TiNbGe4 [No. 22], (110) surface, 8.7 Å film; DFT (PBEsol); computed E_gap: 0.00 eV